## molybdenum carbide (Mo2C) in No. 58, (010) facet, t_film = 10.4 Å
r2SCAN+SOC results
electron work function: 3.74 eV
expt.: Mo2C (phase not stated): work function 4.74 eV

## intermetallic RuCo2PtAl4 in No. 166, neutral Co vacancy defect, 32-atom supercell
HSE06 results
density of states N(E) averaged over approximately EF ± 0.4 eV: 0.211 states/eV per atom

## Ca2AlGeAs in No. 2, Pb atom occupying an As lattice site, 1 out of 6
r2SCAN results
net spin magnetization integrated over the cell: 1 Bohr magnetons
largest single-site spin moment (m_max): 0.224 Bohr magnetons

## orthorhombic CsMnO4 in Pnma, (001) surface, 11.9 Å film
SG4 results
electron affinity χ: 4.74 eV